Simulation summary

P substituting for Sb in AlSb [F-43m] (1 in 16) was studied in DFT (PBE), where its calculated widest gap in the density of states around E_F equals 1.101 eV and its calculated HOMO-LUMO energy gap ΔE_HL equals 1.101 eV. In the lab, undoped AlSb (F-43m) shows a band gap of 1.62 eV (300 K).
Within r²SCAN+rVV10, a nanosheet of HfSSe [No. 12] (1 layer) is found to have an ionization potential of 6.19 eV.
Within MACE-MPA-0 (machine-learned potential), Ga4P2AsSb [No. 160] is found to have a V/N of 23.6 Å³ per atom.
Within DFT (PBEsol), CoIrGeSi [No. 4] (remark: doubtful) is found to have an arithmetic mean of the Voigt and Reuss shear moduli of 77.04 GPa, an E_Hill of 207.5 GPa, a Poisson's ratio (Hill) of 0.347, a longitudinal wave velocity of the polycrystalline aggregate of 5.326 km s⁻¹, a speed of sound (shear waves, polycrystal) of 2.580 km s⁻¹ and a Debye temperature from elastic constants of 370.8 K.
the orthorhombic nickel germanide (001) surface (5.7 Å film) was studied in DFT (PBEsol), where its mean density of states in a window of roughly ±0.2 eV centred on E_F equals 0.511 states/eV per atom.
Within GW (G₀W₀@PBE), ZrTiHf2O8 [No. 111] is found to have a calculated E_g of 5.38 eV.
Within DFT-LDA, the PbSi2Ge3 (100) surface [No. 119] (4.1 Å film) (remark: doubtful: it includes the strain energy of another functional's geometry) is found to have a specific surface energy of 0.82 J m⁻².
the VTiO4 (100) surface [No. 113] (6.9 Å film) was studied in SevenNet-0 (machine-learned potential), where its specific surface energy equals 0.60 J m⁻².
GaIn6ScO12 [No. 146] was studied in DFT (PBEsol), where its conduction-band effective mass equals 0.21 m0.
Within SevenNet-l3i5 (machine-learned potential), the (110) surface of LaPtGe [I41md] (6.1 Å film) is found to have a specific surface energy of 0.91 J m⁻².
Within r²SCAN0, Sc substituting for La in Sr2LaRuO6 [R-3] (1 in 4) (remark: not the ground state; doubtful) is found to have a calculated widest gap in the density of states around E_F of 3.124 eV, a calculated HOMO-LUMO energy gap ΔE_HL of 3.124 eV, a total spin magnetic moment of the cell of 0.000 Bohr magnetons and a largest atomic spin magnetic moment of 2.209 Bohr magnetons.
Within DFT (PBEsol), the NaCl-type strontium telluride (110) surface (9.4 Å film) is found to have a specific surface energy of 0.62 J m⁻².